DFT results

Calculations on C₁₂H₁₂Br₄CuN₂ in P1̄ (-0.8% biaxial strain parallel to (100)) with r2SCAN+D3(BJ) yield a longest distance from Cu to its first shell of neighbours of 2.447 Å.

Calculations on ZnBeCu₄Ge₂Se₆Te₂ in Pm (+1.6% biaxial strain parallel to (001)) with r2SCAN yield a longest distance from Cu to its first shell of neighbours of 2.551 Å and a strain normal to the (001) plane of -0.987 %.

With r2SCAN, we obtain for Cu₃ScO₆ in Cmmm a longest distance from Cu to its first shell of neighbours of 2.006 Å.